With optB88-vdW, we obtain for AuCu (P3̄m1) (remark: doubtful) a DOS within ~0.4 eV of EF of 0.317 states/eV per atom.